Computed values

1. Sr6Ge5N2 in Pmmn: DFT-r2SCAN D_calc 4.62 g cm⁻³, energy relative to the most stable decomposition products -8 meV/atom, cohesive energy 3.83 eV per atom, electronic DOS g(EF) 0.11 per eV per atom